HSE06 hybrid DFT run on α-quartz O2Si (space group P3221, No. 154), gallium dopant on a silicon site complexed with a gallium dopant on a silicon site, charge -1, spin 1/2, about C1 symmetry, nucleus: Si with 4 O at 1.59 to 1.62 Å, 3.4 Å from the atom with the most spin finished: Voronoi atomic spin population ρ = 0.000 electrons
LDA on r2SCAN+rVV10 geometries run on 180-degree domain wall lying in (010) in ferroelectric Pca21 HfO2, with the tetragonal pattern reversed and the polar layers in register, which is locally Pbca, strained across the polar axis by 0% along a and -1.5% along b (remark: not checked against measurements) finished: wall energy = -56.6 mJ/m², barrier for rigid one-step wall motion, O staying in its cation tetrahedron = 590.9 mJ/m²